- Ga2Rh5As in #55, neutral rhodium antisite on the gallium site, 32-atom supercell: DFT-PBEsol density of states within about 0.4 eV of the Fermi level 0.730 states/eV per atom